First-principles data

With r2SCAN + SOC, we obtain for AlGaAg2O4 (P-3m1) an intrinsic thermopower at 900 K with a scattering rate proportional to the density of states of -784 μV/K.
Calculations on CaLaSn2 (Amm2) with PBEsol + SOC yield a root-mean-square Fermi velocity of 0.31 ×10⁶ m/s, a logarithmic average phonon frequency ω_log of 12 meV, an α²F(ω)/ω-weighted RMS phonon energy of 14 meV, an Eliashberg function moment 2∫ω α²F(ω) dω of 69 meV², a phonon energy at which the cumulative electron-phonon coupling λ(ω) reaches half its total of 12 meV and a maximum phonon energy of 22 meV.
With r2SCAN+U, we obtain for VNbBa2O6 (I4/mmm) (remark: without LO-TO splitting) a maximum zone-center phonon frequency (no LO-TO splitting) of 759 1/cm.
Calculations on BaSeS3 (Pnma) (T = 600 K) with r2SCAN+rVV10 yield a lattice contribution to the thermal conductivity along a within one grain of size 100 nm of 0.49 W m⁻¹ K⁻¹, a κL ∥ b (within one 100 nm grain) of 0.67 W m⁻¹ K⁻¹ and a lattice thermal conductivity along the c axis within a single 100 nm grain of 0.62 W m⁻¹ K⁻¹.